First-principles data

AsGaO₂S (P4mm, #99) by PBEsol => softest optical mode frequency at q = 0 (negative if unstable) -172.8 cm^-1, average high-frequency dielectric constant 8.977, long-wavelength index of refraction (isotropic average) 2.996, extraordinary minus ordinary refractive index -0.615